Computed values

## an interstitial N2 molecule in amorphous InGaZnO4, at a site beside a void where it rests at charge 0 as an N2 molecule, with N bonded to no metal, and N bonded to no metal, Fermi level at the conduction band minimum, against N2 gas
HISS results
remark: a learned potential made the glass; not checked against measurements; without dispersion; one site in one model
formation energy of the defect in the 0 charge state: 1.38 eV

## amorphous SiO<sub>2</sub> with 4.1 OH/nm², reaction O-[C4H12NSi]* + HfCl4 → O-HfCl3* + [C4H12NSi]Cl at a full inhibitor layer of bis(dimethylamino)dimethylsilane (bound by SiMe2(NMe2)2 + H* → SiC4H12N* + C2H7N; 2.1 per nm²), 1.45 nm² slab cell, gas phase at 10 Pa
transition-state theory on r2SCAN+rVV10 results
remark: not checked against measurements; from a constrained structure, not a true saddle; one patch of a glass that a learned potential made; other bonds change too; the slab has a lower form; with estimated vibrations
lg(r<sub>net</sub> / s⁻¹) per site, competing pathways excluded, T = 150 °C: -3.8
lg(r<sub>net</sub> / s⁻¹) per site, competing pathways excluded, T = 250 °C: -3.2
lg(r<sub>net</sub> / s⁻¹) per site, competing pathways excluded, T = 350 °C: -2.8